Calculated properties

Crystal, Space group, System, Method, Remark, Result
cubic palladium (Pd), "Fm3̄m, No. 225", "P hopping between interstitial positions, highest-energy TS for 3D migration, P neighbors: 6 Pd", r²SCAN, "run without spin, though r2SCAN would give the crystal moments", "energy ħω of the lower of the two P modes transverse to the diffusion path (frozen lattice) 33 meV; ħω of P (stiffer of two modes perpendicular to the path, fixed host) 75 meV"
cubic gallium(III) arsenide (GaAs), "F4̄3m, No. 216", "B substituting for Ga at the Ga-core 60° perfect dislocation, Burgers vector 1/2⟨110⟩, line along ⟨110⟩, glide plane (111), core structure: glide set, with a 5/7 ring and a single period, one defect per 16.0 Å of line", r²SCAN, -, "shortest interatomic distance from B in the bulk crystal (charge state 0) 2.17 Å; Löwdin partial charge of B in the bulk for the 0 charge state -0.37 e; ΔV_rel (bulk, q = 0) -21.4 Å^3"
tetragonal Al₃Hf, "I4/mmm, No. 139", "0.2 at% Hf above stoichiometry, D0_22 (tI8) polymorph", RPBE + transition-state theory with r2SCAN vibrations, the same calculation in r2SCAN missed its lab check on diffusion in compounds; a lower path may exist, "E_a(Al, ∥ c, 300 °C) for net transport, non-tracer 2.50 eV; log10 D_Al (cm²/s) at 100 °C, ∥ c, net transport, not tracer -34.5; log10 D_Al (cm²/s) at 300 °C, ∥ c, net transport, not tracer -22.7; log10 D_Al (cm²/s) at 400 °C, ∥ c, net transport, not tracer -19.5"
H₃PO₄-induced Sn–O bond scission in SnF₃-OSi(OH)₃ (a cluster representing tin silicate) in water, -, "3 added explicit waters, c(etchant) = 1 mol/L, via initial addition of the new group to the metal", LC-ωPBE-D3(BJ)/SMD//B3LYP-D4, "this method missed its lab check; in ωB97M-V/SMD it lies below a neighboring minimum, so is no barrier from that side; includes the metal's uptake of water; the metal may hold too few waters; forms with a further bridge, which can be much lower, were left out", ΔG(separated reactants → TS2) at 25 °C (H transfer) -118.2 kJ mol⁻¹
clean amorphous HfO₂, -, "O atom (bonded to H and C, and to Hf of the surface; donating an H bond to O) of intact adsorbed EtOH, coverage 0.84 × 10¹⁴ cm⁻²", r2SCAN ΔSCF on r2SCAN+rVV10 geometries, "not checked against measurements; one small patch, and a learned potential made the glass; at best metastable, as a reacted form is lower", O 1s BE shift relative to O bonded to H and C in gaseous ethyl alcohol -0.90 eV; initial-state part of the O 1s shift (relative to O bonded to H and C in gaseous EtOH) 1.39 eV; final-state (screening) part of the O 1s shift (relative to O bonded to H and C in gaseous EtOH) -2.29 eV
AlSb, F-43m, "recoiling Al atom, bonded to 4 Sb, 144-atom cell at 0 K, kicked about 3° off [-1-1-1], 68° from pointing at a bonded neighbour, on a line that passes 2.3 Å from the Sb atom 4.6 Å ahead", r2SCAN molecular dynamics, "not checked against measurements; may depend on the cell's size, as an interstitial ended nearer an image of its vacancy; run without spin, though a magnetic state lies lower", stored energy of the relaxed damage for a recoil energy of 24.8 eV 4.77 eV
"SrTiO₃(001) (tetragonal, TiO₂-terminated), starting from the bare surface, with 0.8 O per square nanometre exchanged for 2 Br apiece", -, "reaction O(surface) + 2 HBr(g) → 2 Br(surface) + H2O(g), surface unit cell of 1.21 nm²", r2SCAN+rVV10, not checked against measurements, "avg. reaction energy, zero to current coverage -2.22 eV"
cubic ordered AlSb₀.₁₂₅As₀.₈₇₅, "F4̄3m, No. 216", "S substitutional on As, ordered alloy, site 24g, 4 × Al at ⟨d⟩ = 2.47 Å, defect-favouring growth conditions, Δμ(S) = -2.07 eV and Δμ(As) = -1.25 eV vs. the elements", r2SCAN with HSE06 band edges + a hydrogenic model with r2SCAN's band mass, not checked against measurements, "formation energy (charge 0, Fermi level at VBM) 1.10 eV"